{"compound": "4H-SiC", "space_group": "P63mc", "system": "Ga on C's site, 4H polytype, hexagonal (h) C site, charge +1, 2 unpaired electrons, no free-carrier scattering, averaged over directions", "method": "HSE06 (partly with r2SCAN force constants) + T-matrix and Boltzmann transport", "remark": "the same calculation in r2SCAN missed its lab check on dopants that give free carriers; the defect's scattering is probably a little low; leaves out scattering by the defect's spin or reorientation; rough, as it's largely extrapolated to long waves; from a small supercell, whose images affect the defect strongly", "phononic thermal conductivity at 300 K with 1 × 10²¹ defects per cubic centimetre [W/m·K]": 51.6}